DFT results

orthorhombic Sr5Si2As6 in Pbam; r²SCAN+rVV10; mean Bader charge (Sr): 1.41 e; mean Bader charge (Si): 0.80 e; mean Bader charge (As): -1.45 e
Na2HfGeSe4 in P2/m; DFT (r2SCAN); mean Bader charge (Na): 0.86 e; mean Bader charge (Hf): 2.10 e; mean Bader charge (Ge): 0.80 e; mean Bader charge (Se): -1.15 e
orthorhombic Sc3Fe2RhGe3 (scandium iron rhodium germanide) in Amm2; DFT (r2SCAN); mean Bader charge (Sc): 1.56 e; mean Bader charge (Fe): -0.06 e; mean Bader charge (Rh): -1.02 e; mean Bader charge (Ge): -1.19 e
orthorhombic intermetallic Sc2HfZn2 in Cmcm; DFT (r2SCAN); mean Bader charge (Sc): 1.26 e; mean Bader charge (Hf): 0.31 e; mean Bader charge (Zn): -1.41 e
CaCrO4 in Cmcm; DFT (r2SCAN); mean Bader charge (Ca): 1.67 e; mean Bader charge (Cr): 2.19 e; mean Bader charge (O): -0.96 e
rhombohedral Sc8As3P3S in R-3m; DFT (r2SCAN); mean Bader charge (Sc): 1.57 e; mean Bader charge (As): -1.78 e; mean Bader charge (P): -1.90 e; mean Bader charge (S): -1.51 e
Ti3Rh4Ga in Pmma; DFT (r2SCAN); mean Bader charge (Ti): 1.48 e; mean Bader charge (Rh): -1.19 e; mean Bader charge (Ga): 0.31 e
V2Mo5Cr in Pbam; DFT (r2SCAN); mean Bader charge (V): 0.71 e; mean Bader charge (Mo): -0.28 e; mean Bader charge (Cr): 0.01 e
rhombohedral Y3InO6 (yttrium indium oxide) in R-3; DFT (r2SCAN); mean Bader charge (Y): 2.22 e; mean Bader charge (In): 1.94 e; mean Bader charge (O): -1.43 e
monoclinic GdScBr6 (gadolinium scandium bromide) in C2; r²SCAN+rVV10; mean Bader charge (Gd): 2.00 e; mean Bader charge (Sc): 1.92 e; mean Bader charge (Br): -0.65 e
CrPd5Cu2 in Pbam; DFT (r2SCAN); mean Bader charge (Cr): 1.01 e; mean Bader charge (Pd): -0.29 e; mean Bader charge (Cu): 0.22 e
monoclinic Y4Ga5Ge2 (yttrium gallium germanide) in P2/m; DFT (r2SCAN); mean Bader charge (Y): 1.60 e; mean Bader charge (Ga): -0.81 e; mean Bader charge (Ge): -1.18 e